* the reaction Rh(acac)3* → Rh(CH3C(O)CHC(CH2)O)(acac)2* + H* on Rh(211) precovered with 0.6 CH3 per nm², 1.78 nm² cell, acac: acetylacetonate: rev-vdW-DF2 (remark: this method missed its lab check on clean surfaces' barriers) activation energy (E_a) relative to the adsorbed reactant state 0.43 eV, E_TS(covered) − E_TS(clean), both relative to the gas phase 0.03 eV
* elementary step CH3CH2I* → C2H5* + I* on Mo(110) precovered with 2.3 cyclopentadienyl groups per nm², A = 1.75 nm²: RPBE//rev-vdW-DF2 activation energy (E_a) relative to the adsorbed reactant state 0.45 eV, E_a,rev (from separately adsorbed products) 1.87 eV